DFT results

formula & symmetry & case & theory & remark & result \\
\hline
Au5Sn & R32 & uniaxial strain ε = -4.5% along [1-100] & PET-OMat-S (machine-learned potential) & - & strain-induced change in total energy 5.062 meV per atom; σ (uniaxial, tension positive) -2.459 GPa \\
Pb2SnS2Se & Imm2 & +3% (001) biaxial strain, out-of-plane dimension fixed & MACE-MPA-0 (machine-learned potential) & - & strain-induced change in total energy 14.69 meV per atom; direction-averaged in-plane stress σ_ip (positive for tension) 2.652 GPa \\
InSbTe3 & - & sheet, -3% biaxial strain in its plane & PET-MAD-S 1.6 (machine-learned potential) & - & strain-induced change in total energy 14.97 meV per atom; avg. in-plane σ_2D (tension > 0) -2.659 N/m \\
tetra-auricupride (AuCu) & - & ε_biax = -2% in the (001) plane & GGA-PBE & doubtful: the k-mesh, or the interpolation on it, may be too coarse & strain-induced change in total energy 3.538 meV per atom; direction-averaged in-plane stress σ_ip (positive for tension) -1.757 GPa \\